| crystal | space group | case | functional | result | measured |
|---|---|---|---|---|---|
| CsMgBr3 | P63/mmc | - | HSE06 | formation enthalpy -1.8 eV atom⁻¹ | - |
| NiAs-type FeSe | - | - | r2SCAN | maximum on-site magnetic moment 3.29 μB; saturation magnetic polarisation Js 0.00 T; magnitude of the spin polarization at the Fermi level 0.0 %; magnetic energy difference ΔE = E_other − EFM (lowest-energy other order) -179.3 meV per magnetic atom | - |
| monoclinic InPd2LiO6 | #12 | - | r2SCAN | atomic volume 12 Å3/atom | - |
| cubic ZrCaF6 | #225 | - | r²SCAN0 | atomic volume 19 Å3/atom | - |
| orthorhombic NpSeS | #63 | - | r2SCAN | formation enthalpy -1.8 eV atom⁻¹ | - |
| CoInO3 | Pnma | - | PBE | total magnetic moment per atom 0.0 μB/atom | - |
| NiAs-type ZrTe | - | - | r2SCAN | mass per unit volume 7.53 g cm⁻³; formation energy with respect to competing phases 82 meV per atom; atomisation energy per atom 4.94 eV atom⁻¹; N(EF) 0.38 per eV per atom | - |
| orthorhombic MnUB4 | #65 | - | PBE | total magnetic moment per atom 0.0 μB/atom | - |
| AlMo2Ti2C3 MAX phase | - | - | r2SCAN | mass per unit volume 6.28 g cm⁻³; formation energy with respect to competing phases -13 meV per atom; atomisation energy per atom 6.53 eV atom⁻¹; N(EF) 0.34 per eV per atom | density 6.15 g/cm³ (polycrystal, hot-pressed, 99% dense) |
| tetragonal MoFeO4 | #109 | - | r2SCAN | total magnetic moment per atom 0.0 μB/atom | - |
| orthorhombic Fe2Ca3O5Br2 | #65 | - | r²SCAN+rVV10 | atomic volume 16 Å3/atom | - |
| hexagonal BaLiPO4 | #173 | - | HSE06 | theoretical band gap Eg 6.5 eV | - |
| tetragonal Co2NbScSb2 | #115 | - | PBE | formation enthalpy -0.6 eV atom⁻¹ | - |
| monoclinic FeLi2O3 | #5 | - | HSE06 | Eg (HSE06) 2.15 eV | - |
| half-Heusler SnRhTa | - | start: r²SCAN | GW (G₀W₀@r²SCAN) | theoretical band gap Eg 1.3 eV | - |
| monoclinic MoFe5Li4O10 | #5 | - | r²SCAN+U | formation enthalpy -1.8 eV atom⁻¹ | - |